Computed values

With MS0, we obtain for monoclinic ordered MgS0.5Te0.5 (Cm, no. 8) an E − E(I-42d ordering) of 45.08 meV/atom.

With hybrid DFT (HSE06), we obtain for orthorhombic SnZnAs2 (Amm2, no. 38) (remark: doubtful: it includes the strain energy of another functional's geometry) an E − E(I-42d ordering) of 49.37 meV/atom.

With hybrid DFT (HSE06), we obtain for tetragonal GaLiS2 (P-4m2, no. 115) (remark: doubtful: it includes the strain energy of another functional's geometry) an E − E(I-42d ordering) of 25.18 meV/atom.

Calculations on orthorhombic Ga2SiSe (Pmm2, no. 25) with HSEsol (remark: doubtful: it includes the strain energy of another functional's geometry) yield an E − E(I-42d ordering) of 7.942 meV/atom.